Relaxed structures from a DFT study of interstitial O near the interface of SiO2 on 4H-SiC(11-20)

They can include metastable forms and reference structures, such as a clean host or a free molecule. Learned potentials proposed many of the starting structures, and made any amorphous part.

A periodic cell (C80H4O58Si106, charge +1, net moment 1 μB), relaxed in r2SCAN:
248
Lattice="10.6618 0 0 0 10.0772 0 0.455 0.5969 26.1351" pbc="T T T"
C 8.102 2.115 0.514
Si 2.808 0.156 0.606
C 2.832 2.079 0.57
C 6.418 9.523 0.621
Si 8.12 0.215 0.708
Si 4.573 5.194 0.71
C 4.556 7.081 0.657
C 10.052 7.222 0.733
Si 6.346 7.627 0.656
C 1.089 9.514 0.745
Si 1.026 2.635 0.761
Si 6.331 2.728 0.76
C 0.937 4.531 0.765
C 6.338 4.599 0.804
Si 9.924 5.353 0.769
Si 1.177 7.67 0.876
Si 9.025 2.731 2.122
Si 0.13 0.173 2.212
Si 5.452 0.151 2.159
Si 3.703 2.67 2.171
C 3.689 4.553 2.231
C 7.275 7.11 2.214
Si 3.723 7.715 2.241
Si 9.051 7.773 2.223
C 3.678 9.618 2.185
C 9.019 9.66 2.222
C 5.466 2.039 2.251
C 0.125 2.057 2.255
C 9.031 4.621 2.256
Si 1.916 5.164 2.273
Si 7.253 5.226 2.293
C 1.987 7.034 2.361
Si 2.806 0.169 3.733
Si 8.134 0.197 3.748
C 2.8 2.061 3.729
C 8.14 2.089 3.711
C 6.363 9.617 3.721
Si 1.018 2.681 3.781
Si 6.358 2.684 3.77
C 1.022 4.562 3.806
C 6.355 4.574 3.803
Si 4.584 5.2 3.767
Si 9.916 5.214 3.79
C 4.618 7.1 3.767
C 9.921 7.115 3.775
Si 1.041 7.72 3.81
Si 6.385 7.733 3.753
C 1.033 9.61 3.756
Si 0.14 0.169 5.296
Si 5.472 0.168 5.272
C 0.136 2.059 5.316
C 5.471 2.061 5.307
Si 3.693 2.684 5.276
Si 9.025 2.694 5.277
C 3.695 4.574 5.307
C 9.026 4.58 5.321
Si 1.921 5.204 5.321
Si 7.251 5.209 5.32
C 1.93 7.099 5.337
C 7.261 7.105 5.302
Si 3.707 7.725 5.295
Si 9.031 7.734 5.303
C 3.696 9.613 5.28
C 9.022 9.625 5.293
Si 2.808 0.168 6.818
Si 8.137 0.173 6.827
C 2.805 2.062 6.822
C 8.136 2.067 6.83
Si 1.027 2.685 6.845
Si 6.359 2.687 6.839
Si 4.589 5.206 6.836
Si 9.919 5.209 6.845
C 4.594 7.101 6.834
C 9.923 7.106 6.846
Si 6.368 7.728 6.83
C 1.03 9.616 6.846
C 6.362 9.616 6.824
C 1.031 4.574 6.859
C 6.363 4.576 6.857
Si 1.037 7.728 6.851
C 5.471 2.063 8.385
C 10.798 2.063 8.395
Si 3.693 2.686 8.355
Si 9.023 2.689 8.371
C 3.701 4.575 8.379
C 9.031 4.577 8.384
Si 1.926 5.204 8.381
Si 7.256 5.209 8.381
C 1.93 7.101 8.388
C 7.259 7.103 8.374
Si 3.707 7.725 8.361
Si 9.032 7.73 8.372
C 3.696 9.612 8.361
C 9.025 9.618 8.375
Si 5.473 10.246 8.361
Si 10.799 10.249 8.381
C 2.8 2.059 9.891
C 8.133 2.065 9.922
Si 1.025 2.68 9.928
Si 6.357 2.688 9.922
C 1.037 4.571 9.927
C 6.373 4.577 9.928
Si 4.599 5.204 9.906
Si 9.924 5.207 9.907
C 4.604 7.097 9.898
C 9.929 7.103 9.917
Si 1.037 7.731 9.902
Si 6.379 7.729 9.903
C 1.026 9.619 9.938
C 6.361 9.618 9.91
Si 2.806 10.243 9.889
Si 8.138 10.248 9.906
Si 3.685 2.683 11.413
Si 1.944 5.203 11.438
C 1.938 7.104 11.438
C 7.285 7.104 11.45
Si 3.72 7.72 11.416
Si 9.056 7.737 11.447
C 3.69 9.605 11.424
Si 5.46 10.257 11.438
C 5.459 2.071 11.473
C 10.784 2.063 11.501
Si 9.012 2.688 11.457
C 3.71 4.569 11.45
C 9.046 4.578 11.451
Si 7.266 5.206 11.455
C 9.025 9.62 11.456
Si 10.796 10.241 11.485
C 2.745 2.035 12.895
C 4.629 7.058 12.932
Si 1.058 7.735 12.932
Si 2.791 10.239 12.938
C 8.1 2.061 13.008
Si 1.026 2.713 13.021
Si 6.342 2.694 13.027
C 1.083 4.609 13.009
C 6.39 4.579 13.02
Si 4.615 5.173 12.987
Si 9.947 5.225 12.962
C 9.975 7.109 13.019
Si 6.382 7.749 12.956
C 6.333 9.638 12.973
Si 8.104 10.24 12.979
C 1.034 9.587 13.097
O 2.199 6.999 14.215
Si 3.577 2.585 14.42
Si 3.828 7.714 14.441
C 3.742 9.556 14.408
Si 8.992 2.762 14.455
C 9.053 4.645 14.491
Si 2.023 5.237 14.496
Si 7.288 5.313 14.504
C 7.254 7.173 14.507
Si 9.011 7.728 14.531
C 9 9.575 14.469
Si 5.477 10.221 14.548
C 5.362 2.039 14.551
C 10.743 2.09 14.557
C 3.737 4.501 14.57
Si 10.689 10.274 14.59
H 8.483 9.938 15.366
H 2.882 2.1 15.624
C 2.951 9.368 15.591
O 1.02 5.288 15.747
O 4.719 7.262 15.749
O 6.177 9.458 15.826
O 0.413 2.582 15.92
O 5.484 2.692 15.862
O 6.419 5.022 15.861
Si 10.05 5.393 15.905
O 9.693 6.991 15.864
O 8.527 2.379 15.998
Si 4.985 4.274 16.001
Si 6.281 7.813 15.986
O 0.321 9.829 16.165
Si 1.624 9.034 16.636
Si 9.782 2.868 16.943
O 3.021 9.951 16.894
O 9.716 4.491 17.217
O 4.303 4.594 17.41
O 6.915 7.475 17.437
O 1.391 7.714 17.509
O 9.835 2.117 18.336
Si 7.109 8.122 18.934
Si 4.465 4.274 18.987
O 8.549 8.889 18.978
Si 1.606 7.802 19.134
O 5.765 9.015 19.115
O 3.998 2.772 19.268
O 3.2 8.01 19.294
O 6.018 4.423 19.374
O 0.576 9.004 19.5
O 3.649 10.403 19.713
Si 9.305 2.171 19.869
O 7.754 2.568 19.928
O 3.571 5.277 19.853
Si 4.345 8.991 19.889
O 1.264 6.484 19.992
Si 9.726 9.255 20.055
O 7.158 7.107 20.179
Si 3.271 1.753 20.267
O 1.68 2.018 20.252
O 9.546 0.712 20.472
Si 6.854 3.731 20.579
O 10.131 3.215 20.772
Si 2.385 5.676 20.87
O 7.74 4.867 21.289
Si 0.949 2.955 21.35
O 9.618 8.425 21.415
O 4.6 8.592 21.428
O 1.687 4.381 21.499
Si 7.156 6.332 21.603
O 5.857 3.181 21.697
O 3.686 1.857 21.82
O 3.009 6.574 22.062
O 5.634 6.29 22.168
Si 4.409 7.321 22.409
Si 5.004 2.227 22.659
O 0.98 2.236 22.808
O 8.075 6.968 22.77
Si 8.927 8.337 22.864
O 5.852 0.914 23.002
O 7.923 9.55 23.175
Si 7.148 0.664 23.936
O 8.049 2.018 23.921
O 4.434 7.865 23.922
O 4.58 2.968 24.016
O 10.037 3.752 24.046
O 10.108 8.27 23.971
Si 0.849 3.099 24.172
O 2.22 3.984 24.331
O 7.59 4.557 24.425
Si 8.633 3.292 24.735
Si 3.645 3.673 25.111
Si 3.968 8.344 25.38
Si 10.301 8.979 25.404
O 6.455 10.488 25.404
O 4.301 5.109 25.53
Si 7.771 5.793 25.492
O 7.454 7.419 25.462
O 0.973 9.947 25.517
O 3.872 9.983 25.468
O 9.152 10.117 25.524
O 0.751 2.436 25.649
H 6.011 2.888 25.735
O 9.381 5.65 25.667
O 2.479 7.735 25.697
H 1.919 5.524 26.03

A periodic cell (C80H4O58Si106), relaxed in r2SCAN:
248
Lattice="10.6618 0 0 0 10.0772 0 0.455 0.5969 26.1351" pbc="T T T"
C 8.098 2.117 0.515
Si 2.806 0.158 0.606
C 2.829 2.081 0.567
C 6.415 9.525 0.628
Si 8.116 0.218 0.714
Si 4.569 5.196 0.709
C 4.552 7.084 0.651
C 10.051 7.224 0.737
Si 6.343 7.629 0.658
C 1.087 9.516 0.746
Si 1.022 2.635 0.754
Si 6.327 2.731 0.761
C 0.933 4.532 0.763
C 6.335 4.603 0.803
Si 9.92 5.355 0.77
Si 1.177 7.671 0.875
Si 9.022 2.732 2.124
Si 0.128 0.174 2.214
Si 5.449 0.153 2.164
C 5.462 2.041 2.249
C 0.122 2.058 2.249
Si 3.699 2.671 2.171
C 3.686 4.555 2.228
C 7.272 7.111 2.214
Si 3.72 7.716 2.24
Si 9.049 7.774 2.227
C 3.675 9.62 2.184
C 9.017 9.661 2.224
C 9.028 4.623 2.254
Si 1.913 5.165 2.272
Si 7.25 5.227 2.295
C 1.985 7.035 2.359
Si 2.803 0.169 3.735
C 2.796 2.062 3.726
C 8.136 2.09 3.709
C 6.36 9.618 3.722
Si 8.131 0.197 3.752
Si 1.015 2.682 3.78
Si 6.354 2.685 3.772
C 1.019 4.563 3.803
C 6.352 4.575 3.801
Si 4.581 5.201 3.769
Si 9.913 5.215 3.792
C 4.615 7.101 3.766
C 9.919 7.116 3.774
Si 1.039 7.721 3.81
Si 6.382 7.734 3.757
C 1.031 9.611 3.754
Si 0.138 0.169 5.299
Si 5.469 0.168 5.277
C 0.132 2.059 5.311
C 5.468 2.061 5.304
Si 3.689 2.685 5.278
Si 9.021 2.694 5.28
C 3.692 4.575 5.305
C 9.023 4.581 5.317
Si 1.918 5.204 5.322
Si 7.247 5.209 5.323
C 1.927 7.1 5.333
C 7.258 7.105 5.301
Si 3.704 7.725 5.3
Si 9.028 7.735 5.306
C 3.693 9.614 5.279
C 9.019 9.626 5.292
Si 2.806 0.167 6.823
Si 8.134 0.173 6.831
C 2.801 2.062 6.819
C 8.132 2.067 6.826
Si 1.024 2.685 6.846
Si 6.355 2.687 6.843
Si 4.585 5.207 6.841
Si 9.916 5.209 6.846
C 4.591 7.101 6.837
C 9.92 7.106 6.842
Si 6.365 7.728 6.836
C 1.027 9.616 6.842
C 6.358 9.616 6.823
C 1.028 4.573 6.853
C 6.359 4.576 6.854
Si 1.035 7.727 6.852
C 5.467 2.063 8.382
C 10.794 2.062 8.387
Si 3.69 2.687 8.36
Si 9.019 2.688 8.373
C 3.699 4.576 8.378
C 9.027 4.576 8.377
Si 1.923 5.204 8.382
Si 7.252 5.208 8.384
C 1.927 7.1 8.379
C 7.255 7.103 8.374
Si 3.704 7.725 8.377
Si 9.028 7.729 8.375
C 3.693 9.612 8.359
C 9.022 9.617 8.372
Si 5.47 10.245 8.367
Si 10.797 10.248 8.384
C 2.798 2.059 9.885
C 8.127 2.063 9.915
Si 1.022 2.678 9.928
Si 6.351 2.687 9.927
C 1.034 4.569 9.918
C 6.368 4.575 9.922
Si 4.596 5.209 9.915
Si 9.921 5.206 9.906
C 4.599 7.101 9.915
C 9.925 7.102 9.909
Si 1.038 7.73 9.901
Si 6.373 7.729 9.913
C 1.024 9.617 9.931
C 6.358 9.618 9.908
Si 2.806 10.241 9.898
Si 8.134 10.245 9.911
Si 3.681 2.688 11.416
C 3.712 4.573 11.449
C 9.039 4.574 11.439
Si 1.944 5.206 11.433
C 1.938 7.105 11.417
Si 9.048 7.733 11.447
C 3.689 9.609 11.423
Si 5.457 10.253 11.448
C 5.456 2.071 11.472
C 10.777 2.055 11.486
Si 9.008 2.683 11.454
Si 7.259 5.206 11.456
C 7.273 7.103 11.45
Si 3.719 7.722 11.462
C 9.022 9.617 11.452
Si 10.798 10.233 11.49
C 2.735 2.046 12.876
Si 9.95 5.222 12.947
Si 1.075 7.713 12.938
C 8.098 2.057 13
Si 1.023 2.712 13.002
Si 6.339 2.692 13.035
C 1.072 4.592 12.984
C 6.391 4.578 13.015
Si 4.611 5.182 13.003
C 4.608 7.06 13
C 9.981 7.104 12.986
Si 6.367 7.745 12.975
C 6.334 9.636 12.976
Si 2.795 10.244 12.954
Si 8.104 10.232 12.986
C 1.036 9.582 13.083
O 2.111 6.932 14.129
Si 3.57 2.564 14.417
Si 8.995 2.759 14.442
C 3.719 9.585 14.386
C 10.742 2.093 14.536
C 9.065 4.637 14.477
Si 2.008 5.238 14.466
Si 7.306 5.307 14.495
C 7.305 7.166 14.491
Si 9.048 7.72 14.501
C 9.026 9.568 14.466
C 5.359 2.031 14.551
C 3.729 4.491 14.566
Si 3.86 7.724 14.618
Si 5.44 10.202 14.555
Si 10.712 10.28 14.582
H 8.504 9.918 15.365
H 2.866 2.06 15.61
C 2.992 9.018 15.552
O 1.032 5.244 15.745
O 6.462 4.959 15.849
O 9.73 6.983 15.833
O 4.909 7.158 15.782
O 6.209 9.457 15.814
O 0.408 2.592 15.9
O 5.452 2.677 15.871
Si 10.069 5.383 15.89
O 8.526 2.374 15.986
Si 4.993 4.274 15.982
Si 6.386 7.821 15.986
O 0.374 9.926 16.167
Si 1.631 9.032 16.613
Si 9.781 2.866 16.924
O 3.098 9.661 16.978
O 9.712 4.489 17.206
O 4.326 4.599 17.404
O 7.053 7.509 17.435
O 1.256 7.741 17.523
O 9.83 2.12 18.327
Si 7.141 8.152 18.933
Si 4.468 4.281 18.975
O 8.551 8.969 19.023
Si 1.567 7.819 19.117
O 5.752 8.983 19.082
O 4.044 2.765 19.263
O 3.168 7.981 19.307
O 6.01 4.461 19.4
O 0.592 9.042 19.568
O 3.634 10.398 19.7
O 3.538 5.258 19.834
Si 4.324 8.977 19.842
Si 9.315 2.202 19.859
O 7.76 2.596 19.923
O 1.232 6.495 19.988
Si 9.741 9.307 20.089
Si 3.283 1.755 20.245
O 1.699 2.064 20.233
O 7.196 7.136 20.183
O 9.57 0.765 20.513
Si 6.857 3.75 20.583
O 10.144 3.261 20.745
Si 2.368 5.7 20.849
Si 0.957 2.989 21.333
O 7.743 4.883 21.299
O 9.609 8.463 21.44
O 4.602 8.606 21.395
O 1.683 4.414 21.518
Si 7.164 6.352 21.597
O 5.876 3.182 21.708
O 3.692 1.858 21.804
O 3.012 6.592 22.04
O 5.639 6.314 22.156
Si 4.407 7.344 22.382
Si 5.001 2.231 22.651
O 0.977 2.256 22.79
O 8.078 6.971 22.78
Si 8.919 8.344 22.878
O 5.842 0.916 23.012
O 7.907 9.547 23.202
Si 7.135 0.67 23.945
O 8.043 2.02 23.925
O 4.424 7.882 23.903
O 4.57 2.971 24.009
O 10.031 3.754 24.046
O 10.102 8.27 23.984
Si 0.847 3.106 24.16
O 2.216 3.992 24.331
O 7.587 4.559 24.428
Si 8.629 3.294 24.737
Si 3.64 3.676 25.107
Si 3.965 8.347 25.369
Si 10.297 8.982 25.412
O 6.447 10.501 25.415
O 4.299 5.111 25.528
Si 7.768 5.796 25.492
O 7.451 7.423 25.464
O 0.971 9.949 25.518
O 3.866 9.986 25.465
O 9.15 10.122 25.531
O 0.752 2.438 25.637
H 6.008 2.895 25.734
O 9.378 5.654 25.667
O 2.476 7.738 25.693
H 1.912 5.527 26.027

A periodic cell (C80H4O58Si106, charge +2), relaxed in HSE06:
248
Lattice="10.6618 0 0 0 10.0772 0 0.455 0.5969 26.1351" pbc="T T T"
C 8.102 2.108 0.538
Si 2.802 0.147 0.625
C 2.833 2.07 0.585
C 6.415 9.515 0.63
Si 8.117 0.207 0.728
Si 4.572 5.186 0.732
C 4.555 7.072 0.674
C 10.052 7.215 0.749
Si 6.346 7.616 0.673
Si 1.03 2.631 0.778
Si 6.331 2.722 0.779
C 0.938 4.525 0.786
C 6.336 4.591 0.832
Si 9.925 5.346 0.792
C 1.081 9.508 0.755
Si 1.176 7.664 0.897
Si 9.025 2.723 2.137
Si 5.451 0.142 2.168
Si 0.13 0.166 2.224
Si 3.703 2.66 2.183
C 3.688 4.544 2.249
C 7.276 7.102 2.23
Si 9.05 7.766 2.236
C 3.677 9.611 2.2
C 9.019 9.652 2.238
C 0.124 2.049 2.269
C 5.464 2.029 2.266
C 9.031 4.613 2.275
Si 1.916 5.156 2.288
Si 7.255 5.219 2.312
Si 3.722 7.708 2.253
C 1.989 7.026 2.379
Si 2.804 0.162 3.742
C 2.797 2.053 3.74
C 8.138 2.082 3.724
C 6.362 9.61 3.731
Si 8.131 0.19 3.757
Si 1.018 2.674 3.79
Si 6.357 2.676 3.778
C 1.021 4.555 3.82
C 6.354 4.566 3.818
Si 4.584 5.193 3.777
Si 9.917 5.207 3.801
C 4.619 7.093 3.778
C 9.922 7.108 3.787
Si 1.04 7.714 3.819
Si 6.385 7.727 3.762
C 1.033 9.603 3.768
Si 0.138 0.163 5.299
Si 5.47 0.162 5.275
C 0.133 2.052 5.325
C 5.468 2.054 5.316
Si 3.692 2.678 5.278
Si 9.023 2.688 5.281
C 3.694 4.567 5.316
C 9.025 4.574 5.33
Si 1.922 5.198 5.325
Si 7.251 5.203 5.325
C 1.931 7.092 5.347
C 7.262 7.098 5.311
Si 3.707 7.719 5.297
Si 9.03 7.729 5.306
C 3.696 9.607 5.291
C 9.021 9.619 5.302
Si 2.805 0.163 6.819
Si 8.134 0.169 6.826
C 2.802 2.056 6.827
C 8.133 2.061 6.835
Si 1.026 2.68 6.844
Si 6.358 2.682 6.838
Si 4.59 5.201 6.834
Si 9.92 5.204 6.844
C 4.596 7.095 6.837
Si 6.368 7.723 6.828
C 6.36 9.611 6.829
C 1.03 4.568 6.864
C 6.361 4.57 6.863
C 9.924 7.1 6.851
Si 1.036 7.722 6.851
C 1.029 9.61 6.852
Si 3.692 2.681 8.349
C 5.467 2.059 8.387
C 10.795 2.058 8.397
Si 9.021 2.685 8.365
C 3.699 4.569 8.38
C 9.03 4.573 8.385
Si 1.926 5.199 8.375
Si 7.257 5.205 8.375
C 1.932 7.096 8.39
C 7.261 7.099 8.375
Si 3.706 7.72 8.351
Si 9.032 7.725 8.366
C 3.695 9.607 8.369
C 9.023 9.613 8.378
Si 5.471 10.243 8.356
Si 10.796 10.246 8.374
C 2.797 2.054 9.89
C 8.13 2.062 9.92
Si 1.023 2.678 9.919
Si 6.356 2.686 9.912
C 1.036 4.567 9.925
C 6.372 4.574 9.925
Si 4.6 5.198 9.894
Si 9.925 5.203 9.897
C 4.606 7.092 9.888
C 9.931 7.099 9.914
Si 1.035 7.727 9.89
Si 6.38 7.726 9.891
C 1.025 9.615 9.939
C 6.358 9.614 9.911
Si 2.801 10.243 9.884
Si 8.134 10.247 9.897
Si 3.685 2.676 11.399
Si 9.009 2.687 11.445
C 3.708 4.564 11.444
C 9.046 4.576 11.444
Si 1.942 5.198 11.425
Si 7.269 5.205 11.44
C 1.94 7.1 11.435
C 7.29 7.103 11.44
Si 3.717 7.716 11.385
Si 9.056 7.735 11.431
C 3.688 9.599 11.436
Si 5.461 10.258 11.427
C 5.456 2.069 11.468
C 10.782 2.061 11.497
C 9.021 9.618 11.452
Si 10.786 10.244 11.465
C 2.747 2.019 12.892
Si 9.944 5.223 12.946
C 4.648 7.058 12.889
Si 1.042 7.734 12.905
Si 6.399 7.751 12.935
Si 2.764 10.23 12.92
C 8.097 2.062 13
Si 1.02 2.711 13.01
Si 6.343 2.696 13.008
C 1.084 4.609 13.001
C 6.392 4.58 13.007
Si 4.62 5.161 12.964
C 9.971 7.108 13.012
C 6.329 9.638 12.969
Si 8.103 10.243 12.966
C 1.023 9.584 13.09
O 2.217 7.012 14.228
Si 3.585 2.603 14.396
Si 8.988 2.772 14.441
Si 3.836 7.653 14.362
C 5.364 2.053 14.539
C 10.739 2.102 14.55
C 9.048 4.653 14.477
Si 2.021 5.23 14.484
Si 7.283 5.316 14.487
C 7.243 7.177 14.498
Si 9.005 7.725 14.519
C 3.736 9.548 14.453
C 8.991 9.574 14.465
Si 5.502 10.243 14.536
Si 10.664 10.291 14.545
C 3.742 4.51 14.554
H 8.476 9.942 15.361
H 2.891 2.133 15.607
C 2.983 9.477 15.623
O 1.018 5.3 15.728
O 4.672 7.304 15.723
O 5.489 2.695 15.832
O 6.404 5.04 15.84
O 9.697 6.998 15.848
O 6.161 9.458 15.812
O 0.407 2.578 15.894
Si 10.047 5.398 15.885
O 8.532 2.389 15.983
Si 4.987 4.272 15.993
Si 6.265 7.813 15.973
O 0.382 9.849 16.11
Si 1.611 9.011 16.628
O 3.051 10.016 16.806
Si 9.783 2.88 16.928
O 9.721 4.5 17.193
O 4.306 4.586 17.396
O 6.885 7.477 17.421
O 1.462 7.712 17.502
O 9.85 2.136 18.318
Si 7.096 8.099 18.933
Si 4.451 4.309 18.988
O 8.524 8.877 18.968
O 5.753 8.98 19.123
Si 1.596 7.821 19.16
O 3.899 2.85 19.299
O 3.167 8.107 19.306
O 6.003 4.407 19.372
O 0.525 8.996 19.432
O 3.755 10.472 19.683
O 3.591 5.379 19.804
Si 9.313 2.19 19.853
O 7.769 2.601 19.902
Si 4.353 9.026 19.921
O 1.268 6.502 20.003
Si 9.694 9.261 20.045
O 7.164 7.077 20.158
Si 3.274 1.768 20.298
O 1.673 1.938 20.298
O 9.524 0.72 20.429
Si 6.849 3.731 20.58
O 10.155 3.215 20.757
Si 2.406 5.684 20.857
O 7.72 4.868 21.3
Si 0.962 2.939 21.354
O 1.746 4.349 21.427
O 9.629 8.46 21.418
O 4.566 8.618 21.454
Si 7.157 6.34 21.605
O 5.86 3.154 21.685
O 3.697 1.848 21.843
O 3.013 6.57 22.061
O 5.636 6.328 22.163
Si 4.399 7.333 22.428
Si 5.014 2.226 22.681
O 8.087 6.988 22.746
O 0.981 2.266 22.824
Si 8.936 8.354 22.87
O 5.865 0.923 23.035
O 7.93 9.56 23.189
O 4.413 7.86 23.939
Si 7.161 0.667 23.967
O 8.06 2.018 23.956
O 4.582 2.984 24.023
O 10.112 8.279 23.98
O 10.037 3.754 24.075
Si 0.85 3.111 24.197
O 2.222 3.988 24.355
O 7.593 4.552 24.459
Si 8.639 3.293 24.77
Si 3.647 3.671 25.13
Si 3.961 8.337 25.403
Si 10.3 8.974 25.422
O 6.467 10.483 25.429
Si 7.772 5.782 25.527
O 7.451 7.403 25.485
O 0.967 9.944 25.549
O 3.871 9.973 25.493
O 9.147 10.105 25.546
O 4.303 5.101 25.556
O 0.757 2.437 25.665
O 9.379 5.637 25.698
O 2.474 7.732 25.72
H 6.009 2.886 25.752
H 1.918 5.52 26.05

A periodic cell (C80H4O58Si106, charge +1, net moment 1 μB), relaxed in HSE06:
248
Lattice="10.6618 0 0 0 10.0772 0 0.455 0.5969 26.1351" pbc="T T T"
C 8.102 2.109 0.538
Si 2.803 0.146 0.623
C 2.834 2.069 0.583
C 6.414 9.517 0.633
Si 8.116 0.207 0.731
Si 4.573 5.186 0.732
C 4.554 7.072 0.669
C 10.053 7.215 0.75
Si 6.345 7.617 0.674
Si 1.03 2.629 0.774
Si 6.331 2.723 0.78
C 0.938 4.525 0.784
C 6.337 4.592 0.831
Si 9.925 5.346 0.793
C 1.081 9.507 0.753
Si 1.177 7.664 0.896
Si 9.025 2.723 2.138
Si 5.452 0.141 2.171
Si 0.131 0.165 2.224
Si 3.703 2.66 2.183
C 3.688 4.544 2.247
C 7.277 7.102 2.229
Si 9.052 7.766 2.238
C 3.677 9.61 2.197
C 9.02 9.652 2.238
C 0.124 2.049 2.266
C 5.464 2.029 2.265
C 9.031 4.613 2.274
Si 1.917 5.155 2.288
Si 7.255 5.219 2.314
Si 3.723 7.708 2.252
C 1.99 7.025 2.377
Si 2.805 0.161 3.742
C 2.798 2.052 3.737
C 8.139 2.082 3.722
C 6.363 9.61 3.73
Si 8.133 0.19 3.759
Si 1.018 2.673 3.79
Si 6.357 2.676 3.78
C 1.022 4.555 3.818
C 6.355 4.566 3.816
Si 4.585 5.193 3.778
Si 9.918 5.207 3.803
C 4.62 7.093 3.775
C 9.924 7.108 3.785
Si 1.042 7.713 3.82
Si 6.386 7.726 3.764
C 1.034 9.603 3.764
Si 0.14 0.162 5.301
Si 5.471 0.161 5.277
C 0.134 2.051 5.322
C 5.47 2.053 5.313
Si 3.693 2.677 5.28
Si 9.024 2.687 5.284
C 3.696 4.567 5.313
C 9.027 4.574 5.328
Si 1.923 5.197 5.327
Si 7.252 5.202 5.328
C 1.933 7.092 5.344
C 7.264 7.098 5.308
Si 3.709 7.718 5.299
Si 9.033 7.728 5.309
C 3.697 9.607 5.285
C 9.022 9.618 5.299
Si 2.808 0.162 6.818
Si 8.137 0.168 6.829
C 2.803 2.056 6.823
C 8.134 2.06 6.832
Si 1.027 2.679 6.847
Si 6.359 2.681 6.842
Si 4.591 5.2 6.838
Si 9.921 5.204 6.848
C 4.598 7.094 6.835
C 9.926 7.1 6.848
Si 6.37 7.722 6.831
C 1.031 9.61 6.847
C 6.362 9.61 6.825
C 1.032 4.567 6.861
C 6.363 4.57 6.86
Si 1.039 7.722 6.854
C 5.469 2.058 8.383
C 10.797 2.058 8.393
Si 3.693 2.68 8.352
Si 9.023 2.684 8.369
C 3.702 4.569 8.377
C 9.032 4.572 8.382
Si 1.928 5.199 8.379
Si 7.259 5.204 8.379
C 1.934 7.095 8.386
C 7.263 7.098 8.372
Si 3.709 7.72 8.358
Si 9.034 7.724 8.37
C 3.697 9.607 8.358
C 9.026 9.612 8.373
Si 5.473 10.241 8.358
Si 10.799 10.244 8.379
C 2.799 2.054 9.883
C 8.131 2.06 9.916
Si 1.025 2.676 9.923
Si 6.357 2.684 9.916
C 1.038 4.566 9.921
C 6.374 4.572 9.922
Si 4.602 5.2 9.9
Si 9.927 5.202 9.9
C 4.609 7.093 9.89
C 9.933 7.099 9.911
Si 1.04 7.727 9.895
Si 6.382 7.725 9.897
C 1.028 9.615 9.932
C 6.363 9.613 9.903
Si 2.806 10.239 9.882
Si 8.138 10.244 9.899
Si 3.685 2.679 11.402
Si 9.012 2.684 11.448
C 3.712 4.565 11.44
C 9.048 4.574 11.44
Si 1.947 5.2 11.426
Si 7.269 5.203 11.445
C 1.943 7.101 11.427
C 7.29 7.1 11.44
Si 3.724 7.717 11.404
Si 9.059 7.733 11.437
C 3.691 9.602 11.413
C 9.027 9.617 11.445
Si 5.46 10.254 11.426
C 5.458 2.067 11.462
C 10.783 2.059 11.492
Si 10.797 10.238 11.476
C 2.744 2.032 12.88
Si 9.951 5.224 12.945
C 4.635 7.055 12.915
Si 1.064 7.732 12.918
Si 6.385 7.747 12.941
Si 2.791 10.237 12.925
C 8.1 2.059 12.995
Si 1.025 2.71 13.008
Si 6.342 2.69 13.012
C 1.085 4.608 12.994
C 6.394 4.576 13.005
Si 4.62 5.17 12.972
C 9.981 7.107 13.004
C 6.334 9.636 12.957
Si 8.105 10.237 12.963
C 1.036 9.585 13.082
O 2.208 7 14.195
Si 3.581 2.587 14.398
Si 8.996 2.763 14.437
Si 3.835 7.716 14.418
C 3.741 9.555 14.392
C 9.001 9.573 14.449
C 5.364 2.042 14.534
C 10.747 2.093 14.548
C 9.056 4.645 14.472
Si 2.029 5.241 14.474
Si 7.29 5.314 14.485
C 7.257 7.173 14.491
Si 9.014 7.726 14.51
Si 5.476 10.222 14.527
C 3.742 4.501 14.55
Si 10.689 10.275 14.568
H 8.483 9.935 15.346
H 2.891 2.11 15.609
C 2.949 9.381 15.577
O 1.025 5.295 15.721
O 4.723 7.271 15.727
O 5.491 2.692 15.826
O 6.419 5.024 15.839
O 9.695 6.99 15.839
O 6.18 9.46 15.8
O 0.412 2.583 15.89
Si 10.057 5.396 15.878
O 8.537 2.386 15.982
Si 4.992 4.269 15.979
Si 6.282 7.82 15.967
O 0.319 9.826 16.14
Si 1.62 9.037 16.614
Si 9.791 2.879 16.919
O 3.008 9.969 16.854
O 9.728 4.5 17.189
O 4.317 4.579 17.391
O 6.91 7.492 17.421
O 1.391 7.739 17.511
O 9.847 2.144 18.319
Si 7.099 8.119 18.926
Si 4.453 4.296 18.976
O 8.529 8.897 18.983
Si 1.584 7.828 19.137
O 5.75 8.994 19.121
O 3.958 2.815 19.286
O 3.168 8.06 19.314
O 5.998 4.434 19.387
O 0.544 9.015 19.495
O 3.699 10.443 19.706
Si 9.31 2.199 19.848
O 3.559 5.329 19.804
O 7.765 2.612 19.9
Si 4.338 9.01 19.9
O 1.252 6.506 19.989
Si 9.702 9.277 20.055
O 7.162 7.098 20.161
Si 3.275 1.768 20.282
O 1.681 1.995 20.28
O 9.522 0.737 20.444
Si 6.85 3.744 20.578
O 10.144 3.227 20.76
Si 2.384 5.696 20.844
Si 0.955 2.965 21.349
O 7.724 4.881 21.298
O 9.61 8.475 21.43
O 4.577 8.616 21.441
O 1.71 4.385 21.462
Si 7.152 6.351 21.596
O 5.876 3.164 21.697
O 3.698 1.865 21.831
O 3.01 6.578 22.045
O 5.633 6.326 22.162
Si 4.396 7.337 22.411
Si 5.012 2.235 22.672
O 0.98 2.272 22.816
O 8.075 6.99 22.754
Si 8.923 8.356 22.875
O 5.855 0.928 23.039
O 7.916 9.558 23.207
O 4.406 7.86 23.929
Si 7.149 0.673 23.97
O 8.056 2.018 23.959
O 4.579 2.986 24.02
O 10.101 8.277 23.985
O 10.036 3.753 24.077
Si 0.85 3.111 24.19
O 2.22 3.991 24.357
O 7.594 4.552 24.46
Si 8.638 3.292 24.77
Si 3.646 3.672 25.128
Si 3.96 8.335 25.394
Si 10.298 8.974 25.423
O 6.461 10.492 25.435
Si 7.772 5.783 25.526
O 7.452 7.404 25.486
O 0.967 9.941 25.547
O 3.868 9.971 25.489
O 4.303 5.102 25.556
O 9.149 10.108 25.55
O 0.759 2.436 25.659
O 9.38 5.639 25.698
O 2.473 7.731 25.717
H 6.01 2.892 25.75
H 1.917 5.52 26.048
